crystal, symmetry, system, functional, remark, result
Cu3NiCo4, R-3m, -, DFT (PBEsol), -, volume per atom 10.7 Å^3/atom
CoNiGe2, P21/m, -, hybrid DFT (HSE06), -, E_f -0.02 eV atom⁻¹
PdLa4O7, C2/m, -3% uniaxial strain along [100], DFT (r2SCAN), -, longest center-to-vertex distance in the O coordination polyhedron 2.470 Å; mean ε_trans 1.294 %
InBa2Te4, P21/m, -, DFT (PBEsol), -, E_f -1.12 eV atom⁻¹
W2NbGe2Si4, Fmm2, -, vdW-DF3-opt1, -, volume per atom 14.4 Å^3/atom
Co6Ru, C2/m, -0.5% biaxial strain in the (100) plane, DFT (PBEsol), -, longest center-to-vertex distance in the Co coordination polyhedron 2.531 Å; relative change in the (100) interplanar spacing 0.443 %
Rh2Ni3, Immm, -, BEEF-vdW, doubtful: it includes the strain energy of another functional's geometry, E_f 0.08 eV atom⁻¹
AgPd8, I4/mmm, -, DFT (LDA), -, electronic density of states near the Fermi level (within about 0.2 eV) 1.864 states/eV per atom